First-principles data

Formula & Symmetry & Case & Theory & Result \\
\hline
Hg3Cd2Te5 & R-3m & - & MVS & calculated band gap E$_{g}$ 0.0 eV \\
Ti$_{2}$CuAl & Pmmm, orthorhombic & biaxial ε$_{∥}$ = +1.5%, (001) plane & PET-OMat-S (machine-learned potential) & average volume per atom 15 Å³ per atom \\
Bi & I4/mmm, tetragonal & - & PBEsol+SOC & DOS within ~0.2 eV of E$_{F}$ 0.645 states/eV per atom; average electron speed at the Fermi level 12.43 10⁵ m/s \\
CdZn$_{4}$Se$_{3}$Te$_{2}$ & Cm, monoclinic & - & MACE-MPA-0 (machine-learned potential) & average volume per atom 27 Å³ per atom \\
RbCeS$_{2}$ & R$\bar{3}$m, rhombohedral & +6.75% shear deformation between [11$\bar{2}$0] and [0001] & mTASK & largest local spin magnetic moment μ$_{spin}$ 0.992 Bohr magnetons \\
Lu4SnTe4 & C2/m & - & PET-OMAD-S (machine-learned potential) & Voigt–Reuss–Hill shear modulus 12.14 GPa; Hill Young's modulus E$_{H}$ 31.70 GPa; ν$_{H}$ 0.305; polycrystalline longitudinal sound velocity 2.315 km/s; polycrystalline shear wave velocity 1.225 km/s; Debye temperature (elastic) 130.8 K \\
CuCrTe$_{2}$ & R$\bar{3}$m, rhombohedral & - & DFT-r2SCAN & total magnetic moment per atom 0.8 μ_B/atom \\
LaHfPO6 & P312 & on the lattice of LaHfSbO6 & DFT-PBEsol & effective mass of electrons 0.57 m0 \\